DFT results

| formula | symmetry | functional | absorption of a small sphere in water (400 to 700 nm) [μm²/μm³] | absorption of a small sphere in water (700 to 1350 nm) [μm²/μm³] |
|---|---|---|---|---|
| CaLaY2 | R-3m | r2SCAN meta-GGA | 24 | 5.2 |
| Pd7Cu2 | P-31m | r2SCAN meta-GGA | 17 | 3.3 |
| monoclinic La₄B₂N₅ | C2/m, monoclinic | r2SCAN meta-GGA | 7.6 | 6.4 |
| tetragonal Fe₂CoInN (iron cobalt indium nitride) | P4/mmm, tetragonal | r2SCAN meta-GGA | 13 | 6.0 |